Computed values

Crystal, Space group, Case, Method, Remark, Result
"one Hf atom on suspended single-layer 1H-MoS2 with two vertically aligned S vacancies, one per face", -, -, r²SCAN+rVV10, not checked against measurements, activation energy for penetration of the sheet from the site where it lands 3.93 eV
MoSe2/WSe2/WSe2 trilayer with AbA BaB AbA stacking (bottom to top), -, "sites lettered from the bottom, anions in capitals, strained to a common lattice", LDA, not checked against measurements; the LDA lacks long-range dispersion, per-interface interlayer cohesive energy 13.49 meV Å⁻²
gaseous CClBr2I, -, name: dibromochloroiodomethane, ωB97M-V//ωB97X-D3(BJ), -, anion relaxation energy (E_relaxed − E_neutral geometry) -0.94 eV
LaAuIn, P-62m, r2SCAN structure, LAK, -, "ρλ along the a axis at constant λ 44.6 ×10⁻¹⁶ Ω m²; resistivity–mean free path product for transport along c, constant-λ approximation 16.2 ×10⁻¹⁶ Ω m²; resistivity scaling figure of merit ρλ (constant-λ approximation, from orientation-averaged σ) 28.2 ×10⁻¹⁶ Ω m²"